Formula, Space group, Functional, Distance to the next valence band of its spin [eV]
Mg2MnNb2O8, C2/c, r2SCAN+U, 0.22
Cl5NaU, C2/c, r2SCAN+U, 0.00
Fe2H2Br7, P1, r2SCAN+U+rVV10, 0.07
quadruple perovskite Cu3Fe4O12Tb, -, r2SCAN+U, 0.00
α-FeMoO4, -, r2SCAN+U, 0.01
CaCl6Rb2V, Fm-3m, r2SCAN+U+rVV10, 0.03
Br6CsCuIn, P1, r2SCAN+rVV10, 0.01
GdBi3O4Cl4, Pmm2, r2SCAN+rVV10, 0.00